orthorhombic Hf2SnGeO8 (space group Cmm2, No. 35), N_{O} center (site 4 of 4), 1-in-32 replacement by PBEsol → net magnetic moment of the simulation cell (spin only) 1 Bohr magnetons, largest local magnetic moment (spin contribution) 0.676 Bohr magnetons
(110) tetragonal Sr-La-Ag compound SrLa2Ag surface (space group P4mm, No. 99), thickness t = 8.0 Å by r2SCAN+D3(BJ)-ATM+SOC → surface energy 0.71 J/m2
orthorhombic Ti-Mn-In compound Ti5Mn3In (space group Imm2, No. 44) by MACE-MPA-0 (machine-learned potential) (remark: doubtful: the cell and its end members may not have kept one structure) → formation energy referenced to the I4/mmm phases of Ti8In and Mn8In -182.6 meV/atom
monoclinic In3Al3SeSTe4 (space group Cm, No. 8) by rev-vdW-DF2 → formation energy from the elements -0.42 eV/atom
hexagonal Zr-Fe-Ga compound Zr6FeGa2 (space group P-62m, No. 189), neutral N_{i} center, 27-atom host supercell by r2SCAN-L → density of states within about 0.4 eV of the Fermi energy 0.976 states/eV per atom
(001) triclinic CuCo2As2O8 surface (space group P-1, No. 2), thickness t = 6.2 Å by HSE06 → net magnetization 0.54 μB per atom
LiTlZnSe2 (space group C2/m), (010) surface, 8.3 Å film by PBEsol → calculated bandgap energy 1.93 eV
monoclinic Sc6As5Se (space group C2/m, No. 12), neutral Se_{As} center (site 3 of 3), 36-atom supercell, elemental reference states by PBEsol → formation enthalpy -0.73 eV
Mg3Se2Te (space group Cc), (010) surface, 13.0 Å film by HISS → ionisation energy 6.94 eV
orthorhombic potassium thallium copper chloride (KTlCu2Cl4) (space group I222, No. 23) by r2SCAN → formation energy from the elements -1.14 eV/atom
orthorhombic Ta-Au-Al compound Ta2AuAl (space group Immm, No. 71), Cu_{Au} center, 1-in-9 replacement by r2SCAN → lattice parameter a 3.907 angstrom, lattice parameter b 3.911 angstrom, cell parameter along the c axis 8.718 angstrom, mean distance between the dopant and its 12 nearest neighbours 2.840 angstrom, ΔV/V (per-atom volumes) -0.633 %
BaSrTe2 (space group R3m), As substituting for Te (site 2 of 2), 1 in 14 by PBEsol → substitutional energy 2.46 eV
tetragonal Ir-Sn compound IrSn4 (space group P4/nbm, No. 125) by HSE06 (remark: doubtful: it includes the strain energy of another functional's geometry) → formation energy from the elements -0.21 eV/atom
Mg3WO6 (space group P21/c), (010) surface, 10.6 Å film by rev-vdW-DF2 (remark: doubtful: it includes the strain energy of another functional's geometry) → surface energy 1.36 J/m2
(0001) rhombohedral Sc-Pd-Al compound Sc4Pd2Al surface (space group R-3m, No. 166), thickness t = 7.3 Å by r2SCAN+rVV10 → density of states within about 0.2 eV of the Fermi energy 0.767 states/eV per atom
(100) tetragonal Fe-Pd-Cu compound FePd2Cu surface (space group I4/mmm, No. 139), thickness t = 9.7 Å by r2SCAN → net magnetization 1.01 μB per atom
Al2BP2As (space group P3m1), Se substituting for P (next to 1 B), 1 in 18 by HSE06 (remark: doubtful: it includes the strain energy of another functional's geometry) → substitutional energy 1.01 eV
cubic Mn-Pd-Cu compound MnPdCu4 (space group F-43m, No. 216) by r2SCAN → lattice parameter a 6.756 angstrom
trigonal sodium lithium rhenium iodide (NaLiReI6) (space group P312, No. 149) by r2SCAN+rVV10 (remark: not the ground state) → calculated bandgap energy 1.24 eV
cubic vanadium iridium germanide (V6IrGe) (space group Pm-3, No. 200), Al_{Ge} center, 1-in-4 replacement by BEEF-vdW → substitutional energy 0.34 eV
cubic Rh-Ga compound Rh3Ga (space group Pm-3m, No. 221) by PBEsol+DMFT → largest persistent d-electron local moment in the paramagnet 0.121 Bohr magnetons, largest equal-time local magnetic moment of any d shell 1.257 Bohr magnetons, quasi-particle mass in units of the bare band mass 1.200
trigonal hafnium niobium vanadium nitride (HfNb2VN4) (space group P3m1, No. 156), neutral Va_{Nb} center (site 1 of 2), 32-atom supercell, elemental reference states by HSE06 (remark: doubtful: it includes the strain energy of another functional's geometry) → formation enthalpy 3.55 eV
monoclinic Ga2Al2PAs3 (space group Cm, No. 8), O_{As} center (site 4 of 4), 1-in-12 replacement by PBEsol (remark: doubtful) → net magnetic moment of the simulation cell (spin only) 0.107 Bohr magnetons, largest local magnetic moment (spin contribution) 0.017 Bohr magnetons
Ti2Fe2Rh2GaAl (space group P-4m2), Sc substituting for Ti (site 2 of 2), 1 in 8 by HSE06 → calculated width of the largest electronic gap close to E_F 0.963 eV, calculated electronic gap between occupied and empty levels 0.000 eV